Hf$_{3}$Ga$_{2}$ (P4/mbm) by SevenNet-l3i5 (machine-learned potential) => K$_{0}$ 128 GPa
Mg$_{4}$PdCu$_{2}$ (R$\bar{3}$m) by HSE06 => K$_{0}$ 60 GPa
TaNi (Pnma) by PBEsol => K$_{0}$ 232 GPa
Ti$_{3}$Cu$_{4}$SiGe (P$\bar{6}$2c) by PET-OMAD-S (machine-learned potential) => K$_{0}$ 144 GPa
VPd$_{6}$In (P4/mmm) by r2SCAN => K$_{0}$ 170 GPa
BaCa$_{2}$Zn$_{2}$MgCd (R3m) by PBEsol => K$_{0}$ 25 GPa
RuPb$_{2}$ (P4/mmm) by PBEsol => K$_{0}$ 71 GPa
Hg$_{3}$Zn$_{4}$Te$_{7}$ (Cm) by PBEsol => K$_{0}$ 46 GPa
FeB-type HfSi (Pnma) by PET-OMat-S (machine-learned potential) => K$_{0}$ 149 GPa
UCoSb (F$\bar{4}$3m) by PBEsol (remark: doubtful) => K$_{0}$ 133 GPa
Ta$_{3}$SnC$_{4}$ (Pm) by PET-OMat-S (machine-learned potential) => K$_{0}$ 158 GPa
La$_{2}$Y$_{2}$In$_{2}$O (I4/mmm) by MACE-MPA-0 (machine-learned potential) => K$_{0}$ 53 GPa
Ru$_{4}$Co$_{2}$PtNi (Amm2) by r2SCAN => K$_{0}$ 262 GPa
In3GaAs2Sb2 (Pmm2) by LDA => K$_{0}$ 54 GPa
Co2P (Fm-3m) by SevenNet-l3i5 (machine-learned potential) => K$_{0}$ 195 GPa
NiHf (Pm$\bar{3}$m), in the unit cell of NiTi by MACE-MPA-0 (machine-learned potential) => K$_{0}$ 263 GPa
TiFeAs (P$\bar{6}$2m) by PBEsol => K$_{0}$ 206 GPa
NbRu$_{5}$Ge$_{4}$ (P4/mmm) by r2SCAN => K$_{0}$ 242 GPa
ordered Fe$_{5}$Sn$_{0.5}$Si$_{0.5}$ (C2/m) by SevenNet-l3i5 (machine-learned potential) => K$_{0}$ 128 GPa
HfMoFe (Imma) by SevenNet-0 (machine-learned potential) => K$_{0}$ 162 GPa
Cr$_{3}$FeCo$_{4}$ (I4/mmm) by MACE-MPA-0 (machine-learned potential) => K$_{0}$ 202 GPa
YCo$_{2}$In (P6$_{3}$/mmc) by MACE-MPA-0 (machine-learned potential) => K$_{0}$ 92 GPa
Ca$_{2}$CdTe$_{3}$ (Immm), in the unit cell of Ca$_{2}$MgTe$_{3}$ by PET-OMAD-S (machine-learned potential) => K$_{0}$ 46 GPa
V2WGe2 (P4/mbm) by PET-OMat-S (machine-learned potential) => K$_{0}$ 182 GPa